We ran DFT (r2SCAN) on Na4SeS (P4/mmm) and found that its ΔHf is -1.27 eV per atom.